Simulation summary

When LiPbBi (F-43m) is calculated with MACE-MPA-0 (machine-learned potential), the longitudinal wave speed c_L in a polycrystal is 2.117 km/s, the aggregate shear-wave velocity V_S is 0.511 km/s and the Debye temperature Θ_D from the average sound velocity is 53.61 K.
When trigonal CsScMo2O8 (P-3m1, no. 164) (+0.5% uniaxial strain along [1-100]) is calculated with PBE, the average electron effective mass is 1.18 m_0.